Crystal	Space group	System	Theory	Remark	Result
bare silicon (001) surface with a 2×1 reconstruction	-	gain peak (mostly the antisymmetric stretch of H bonded to two Si) in the infrared difference spectrum (after less before, reacting groups only, field normal to the surface, 20 cm-1 line width) of the step Si2H6(g) → Si2H5* + H* (at the two atoms of one dimer (bare Si and bare Ge)), 2.4 nm² cell	r²SCAN+rVV10	the product may have lower forms	harmonic wavenumber 1788 1/cm
porous organosilicate glass (SiCOH) with a CH3:Si ratio of 2:3 (Si₂₇C₁₈O₄₅H₅₄ model)	-	reaction Si-O + HCl → Si-Cl + H-O of one molecule with one Si-O bond, at one 1.61 Å bond picked as typical, with the attacked Si bonded to 4 O, and the leaving O to 2 Si at an angle of 149° to the bond	transition-state theory on r²SCAN+rVV10	not checked against measurements; the glass is a bond-switching model; rough, as the saddle's unstable mode wasn't resolved; no tunnelling or back reaction	log₁₀ A (pre-exponential factor A in s⁻¹, with zero-point correction, 900 °C) 11.1
gaseous ZnEt2(CO)	-	-	PBE0-D3(BJ)	-	μ 0.33 D; highest occupied molecular orbital (HOMO) energy -6.45 eV; computed HOMO–LUMO gap 5.29 eV; zero-point vibrational energy 353.0 kJ/mol; standard molar entropy at 298 K 470 J/(mol K); harmonic wavenumber of the strongest infrared band 3022 1/cm
α-Al₂O₃	-	Ni at an interstitial site, in the lowest form on its migration path	r2SCAN	not checked against measurements	minimum principal component of the elastic dipole tensor for q = 0 (positive = expansive) 16.8 eV; second-largest principal component of the elastic dipole tensor for charge state 0 (positive if the defect expands the lattice) 18.5 eV; largest eigenvalue of the defect force-dipole tensor at charge 0 (positive when the defect expands the lattice) 24.6 eV
decomposition of surface-bound CF into carbon and F adatoms on Ir(111)	-	-	RPBE//rev-vdW-DF2	not checked against measurements	energy change of the surface reaction, each species adsorbed on its own 0.67 eV
C	Fd3̄m	in hydrostatic tension	RPBE	-	stress under hydrostatic tension at 0.8% mean linear strain 9.59 GPa; stress under hydrostatic tension at 2% mean linear strain 22.3 GPa; stress under hydrostatic tension at 4% mean linear strain 39.4 GPa; stress under hydrostatic tension at 6% mean linear strain 52.4 GPa; stress under hydrostatic tension at 8% mean linear strain 62.0 GPa; stress under hydrostatic tension at 10% mean linear strain 68.7 GPa
clean (100) surface of germanium with p(2×2) ordering of buckled dimers	-	Mo atom (bonded to 2 O and 2 Cl, and to Ge of the surface) of intact adsorbed MoO2Cl2, coverage 0.78 per nm²	r²SCAN ΔSCF on r²SCAN+rVV10 geometries	not checked against measurements; less sure for a transition metal in a compound	initial-state component of the Mo 3d5/2 chemical shift with respect to molybdenum bonded to 2 oxygen and 2 chlorine atoms in gaseous MoO₂Cl₂ -0.71 eV
a-InGaZnO₄	-	In atom (with a share of the trapped electrons; neighbours O at 2.13, 2.13, 2.15 and 2.34 Å; nearest metal In at 2.92 Å; 5.3 Å from the defect) at interstitial H (charge -1; as a hydroxyl; nearest metals Zn at 2.4 Å, Ga at 2.6 Å, In at 2.6 Å, In at 2.9 Å and Zn at 3.2 Å)	r2SCAN	such values missed their lab check, which had only other elements; a learned potential made the glass; it may ionize in a larger cell; metals trap two of the electrons, and in HSE06 such forms are almost never as stable as charge +1; includes a lasting rearrangement of the glass	C_Q (e²qQ/h) of ¹¹⁵In -134 MHz; EFG asymmetry parameter η 0.44
gaseous NsBu2	-	name: di-sec-butylaminyl radical	PBE0-D3(BJ)//ωB97X-D3(BJ)	this method's mean absolute error is over its lab check's limit	adiabatic electron affinity 0.72 eV
bare amorphous HfO2	-	MoO2Cl2 adsorbed on a full inhibitor layer of butanethiol (bound by BuSH → C4H9S* + H*; 0.8 per nm²), 1.19 nm² cell, gas at 10 Pa	transition-state theory on rev-vdW-DF2//r²SCAN+rVV10	not checked against measurements; one patch of a glass that a learned potential made; with estimated vibrations	base-10 logarithm of the equilibrium fractional coverage of the intact adsorbate at 400 °C, without reactions -0.1
reaction Mo(cyclo[CCHCHCHCHCH])* → Mo* + cyclo[CCHCHCHCHCH]* on Mo/N-terminated β-Mo2N(001)	-	-	RPBE//rev-vdW-DF2	this method puts whole depositions too far uphill	energy change of the surface reaction, each species adsorbed on its own 0.61 eV
clean CaO(100)	-	reaction Ca(acac)2* + 2 H* (on O) → Ca vacancy holding 2 H + Ca(acac)2(g) at a top Ca atom (originally bonded to 5 O), 1.37 nm² cell	r²SCAN+rVV10	not checked against measurements	energy change on desorption of the etch product 3.87 eV